Calculated properties

Task: estimate the HSE06-D3(BJ)//r2SCAN+rVV10 result for the etch step (*Si)3Si• + CH3F(g) → (*Si)3SiF + CH3(g) (the dangling bond taking F from CH3F) on Si(111) terminated with one F per outermost Si atom (1.15 nm² supercell) (remark: not checked against measurements).
Answer: adsorption energy before reaction (negative if bound) -0.24 eV, reaction energy (from the separated reactants to the separated products) -0.70 eV, reaction energy (from the separated reactants to the adsorbed products, before desorption) -0.81 eV and desorption energy of the gaseous product 0.11 eV

Task: estimate the HSE06-D3(BJ)//r2SCAN+rVV10 with a CCSD(T) cluster correction result for the etch step (*O)3Si(CH3) + HCl(g) → (*O)2SiCl(CH3) + *OH (HCl breaking the Si-O back bond) on amorphous SiO₂ functionalized with Si-CH₃ at 4.1 groups per nm² (Si center with bond distances of 1.61, 1.64 and 1.66 Å to O and 1.84 Å to C before reaction, 1.66 Å bond cleaved, 1.45 nm² simulation cell) (remark: not checked against measurements; one patch of a glass that a learned potential made; one site of one small amorphous model).
Answer: adsorption energy before reaction (negative if bound) -0.36 eV

Q: What does ωB97M-V//r2SCAN+rVV10 give for the etch step (*Ge)(*GeCl)(*Si)SiCl + HCl(g) → (*Ge)(*Si)SiCl2 + *GeHCl (HCl breaking the Si-Ge dimer bond) on Si₀.₅Ge₀.₅(100)-2×1 capped with one Cl per dimer atom (1.22 nm² supercell) (remark: not checked against measurements; one random arrangement of the alloy)?
A: The adsorption energy before reaction (negative if bound) is -0.16 eV and the reaction energy (from the separated reactants to the product) is -0.21 eV.

Task: estimate the r2SCAN+rVV10 result for the reaction Hf(NMe2)4 → Hf(NMe2)3* + NMe2* (dissociative adsorption) on bare β-Si₃N₄(0001) (1.50 nm² supercell) (remark: not checked against measurements).
Answer: adsorption energy before reaction (negative if bound) -6.26 eV